Calculated properties

* NiZrHf₂(1 1 0) (P4/mmm, No. 123), 11.2-Å-thick slab: DFT (LDA) D(E) averaged from about 0.2 eV below to about 0.2 eV above EF 0.989 states/eV per atom
* Mo₂CrCN₂(112̄0) (P6̄m2, No. 187), 7.0-Å-thick slab: DFT (PBEsol) work function Φ 4.46 eV